First-principles data

| Formula | Symmetry | System | Functional | Remark | Surface energy [J/m2] |
|---|---|---|---|---|---|
| thulium sulfide (Tm5S7) | C2/m | (001)-oriented surface, a different cut | r²SCAN+rVV10 | - | 0.93 |
| Zn2GeSiN4 | I-4 | (112) surface | r2SCAN | may be polar | 2.71 |
| Fe3Cu intermetallic | Fm-3m | (210)-oriented surface | r2SCAN | - | 2.26 |
| InGa3As4 | I-42m | (102) surface | r2SCAN | - | 0.66 |
| CeMgSbN | P4/nmm | (001) surface | r2SCAN | may be polar | 0.96 |
| AgCd3 intermetallic | Pmmn | (201)-oriented surface | r2SCAN | - | 0.58 |
| nickel silicide (Ni3Si2) | P2_1/m | (012)-oriented surface, spin polarization neglected | r2SCAN | - | 1.76 |
| lithium yttrium cadmium telluride (LiYCd2Te4) | P-3m1 | (0001)-oriented surface | r²SCAN+rVV10 | - | 0.31 |
| lithium calcium oxide (LiCaO) | P4/nmm | (110)-oriented surface | r2SCAN | - | 0.57 |
| PbAs2Te4(001) slab | C2/m | - | r²SCAN+rVV10 | - | 0.23 |
| magnesium aluminum tantalum oxide (MgAl2Ta2O9) | Cc | (001)-oriented surface | r2SCAN | may be polar | 1.54 |
| Co2AlSi2 | P3m1 | (10-13) surface, no spin | r2SCAN | - | 2.11 |